First-principles data

PBEsol gives perovskite SrTiO₃ with 1 Sc and 1 Nb both substituting for Ti per 4 formula units (most stable arrangement identified, P1 cell fully relaxed at 0 GPa) (remark: not checked against measurements) a lowest Γ-point optical phonon frequency (20-atom cell, no LO-TO splitting) of 31 cm-1 and a maximum zone-center optical frequency ω_max for the 20-atom cell excluding LO-TO splitting of 818 cm-1.

PBEsol predicts that rutile TiO2 with 1 B for Ti and 1 Ta for Ti in 8 formula units (lowest arrangement found, stress-free, space group P1) (remark: not checked against measurements) has a lowest Γ-point optical phonon frequency (24-atom cell, no LO-TO splitting) of 61 cm-1 and a maximum zone-center optical frequency ω_max for the 24-atom cell excluding LO-TO splitting of 1182 cm-1.